* clean TiN(100) surface, Br atom (bonded to Si, and to Ti of the surface; one of 4 alike) of intact adsorbed SiBr4, areal coverage of 0.86 per square nanometer: RPBE ΔSCF on r2SCAN+rVV10 geometries (remark: its lab check passed, but had no case like this; partly dissociated, with a bond stretched by over 18%; at best metastable, as a reacted form is lower) core-level Br 3d5/2 binding energy (from the Fermi level, calibrated to one measured line) 68.73 eV
* clean bixbyite Y2O3(111) surface, Br atom (bonded to 3 Y of the surface) of reacted HBr (split into Br (on Y) and H (on O)), areal coverage of 0.52 per square nanometer: HSE06 ΔSCF on r2SCAN+rVV10 geometries (remark: its lab check passed, but had no case like this; other products may be lower) core-level Br 3d5/2 binding energy (from the vacuum level of the adsorbate-free surface, calibrated to one measured line) 73.74 eV
* hydroxylated monoclinic ZrO2(-111), with 4.5 bridging OH per nm², Br atom (in Br3Zr; bonded to Zr, and to Zr of the surface; accepting an H bond from O) of the adsorbed product of the step O-H* + ZrBr4 → O-ZrBr3* + HBr, coverage 0.75 per nm²: HSE06 ΔSCF on r2SCAN+rVV10 geometries (remark: its lab check passed, but had no case like this; the product may have lower forms) core-level Br 3d5/2 binding energy (from the vacuum level of the adsorbate-free surface, calibrated to one measured line) 73.63 eV
* amorphous Si3N4 with 4.3 F and 4.3 NH per nm², Br atom (no bond to the surface; accepting 2 H bonds from N) of reacted HBr (split into Br (with no bond to the surface) and H (on N)), coverage 0.86 per nm²: r2SCAN ΔSCF on r2SCAN+rVV10 geometries (remark: its lab check passed, but had no case like this; one small patch, and a learned potential made the glass; the surface is metastable, as it has a lower form; other products may be lower) core-level Br 3d5/2 binding energy (from the vacuum level of the adsorbate-free surface, calibrated to one measured line) 71.99 eV
* α-cristobalite SiO2(101) with 4.9 single silanols per nm², Br atom (in BrHOSb; bonded to Sb) of the adsorbed product of the step O-SbBr2* + H2O → O-SbBr(OH)* + HBr (earlier: SbBr3 binds at O-H and loses Br as HBr), coverage 0.61 per nm²: r2SCAN ΔSCF on r2SCAN+rVV10 geometries (remark: its lab check passed, but had no case like this; the product may have lower forms; less sure, as electrons probably drifted into a level that the hole pulls down) core-level Br 3d5/2 binding energy (from the vacuum level of the adsorbate-free surface, calibrated to one measured line) 75.71 eV
* amorphous HfO2 surface at a coverage of 6.7 OH per nm², Br atom (bonded to Hf of the surface; accepting an H bond from O) of reacted SiBr4 (split into Br3Si (on O) and Br (on Hf)), areal coverage of 0.84 per square nanometer: HSE06 ΔSCF on r2SCAN+rVV10 geometries (remark: its lab check passed, but had no case like this; one small patch, and a learned potential made the glass; other products may be lower) core-level Br 3d5/2 binding energy (from the vacuum level of the adsorbate-free surface, calibrated to one measured line) 72.79 eV